Computed values

* TiNbSn4 (space group I4/mcm): r2SCAN 11 component of the elastic stiffness tensor in Voigt notation 141 GPa, 12 component of the elastic stiffness tensor in Voigt notation 56.3 GPa, 13 component of the elastic stiffness tensor in Voigt notation 74.3 GPa, 33 component of the elastic stiffness tensor in Voigt notation 161 GPa, 44 component of the elastic stiffness tensor in Voigt notation 40.4 GPa, 66 component of the elastic stiffness tensor in Voigt notation 60.1 GPa